First-principles data

Calculations on monoclinic V3Se2S2 (Cm) with MACE-MPA-0 (machine-learned potential) yield a compression modulus of 67 GPa. With r²SCAN+D3(BJ), we obtain for the neutral point defect V_O (next to 2 Ta and 1 Ti) in monoclinic MgTiTa2O8 (C2) (48 atoms per supercell, pure elements as reference) (remark: doubtful: it includes the strain energy of another functional's geometry) a formation enthalpy of 5.76 eV. With DFT (PBEsol), we obtain for a (1 0 0)-oriented surface of orthorhombic Na2PdSe2 (Cmc21) (thickness t = 5.5 Å) a surface formation energy of 0.86 J/m^2. With PET-MAD-S 1.6 (machine-learned potential), we obtain for monoclinic InAl3P2Sb2 (Cm) a ΔHf of -0.37 eV/atom. Calculations on a (1 0 0)-oriented surface of tetragonal Mg2SnSiAs4 (I-4) (thickness t = 15.0 Å) with MS2 yield an E_vac − E_VBM of 4.95 eV. With r2SCAN meta-GGA, we obtain for monoclinic Ag2HgSiOTe3 (Cm) a ΔHf of -0.39 eV/atom. Calculations on a (1 1 0)-oriented surface of tetragonal Hf3Cu (P4/mmm) (thickness t = 6.6 Å) with MS-PBEl yield a workfunction of 3.81 eV. With MS1, we obtain for a (1 0 0)-oriented surface of tetragonal MnFe2Pt (I4/mmm) (thickness t = 7.2 Å) (remark: not the ground state) a calculated Eg of 0.00 eV. With r2SCAN meta-GGA, we obtain for orthorhombic MnCo2Ni5 (Fmm2) a volume per atom of 11.0 A^3/atom. With MACE-MPA-0 (machine-learned potential), we obtain for orthorhombic HfTaV2Ge2 (Cmcm) a Debye temperature (elastic) of 345.3 K. With DFT-LDA, we obtain for 1T-PtS2 a calculated largest energy gap near the Fermi level of 0.518 eV and a calculated E_LUMO − E_HOMO of 0.518 eV. Measurements on it find a band gap of 0.95 eV (layer-type structure). Calculations on monoclinic Ca2NiWO6 (P21/c) with r2SCAN meta-GGA yield a ΔHf of -2.63 eV/atom. Calculations on the (11-20) surface of SrCu2Se2 (P-3m1) (8.2 Å film) with TASK yield an E_vac − E_VBM of 3.40 eV. With DFT (PBEsol), we obtain for the (110) surface of VNi (P4/mmm) (10.6 Å film) a workfunction of 4.42 eV. Calculations on the neutral point defect V_Te (site 4 of 6) in trigonal HfZrPtTe6 (P3m1) (36 atoms/cell) with r²SCAN+D3(BJ) yield an average outward relaxation of the first-neighbor shell around the defect of 0.109 angstrom and a displacement d_max of the most displaced host atom of 0.109 angstrom. With HISS, we obtain for trigonal Al4PAsSb2 (P3m1) a calculated largest energy gap near the Fermi level of 1.389 eV and a calculated E_LUMO − E_HOMO of 1.389 eV.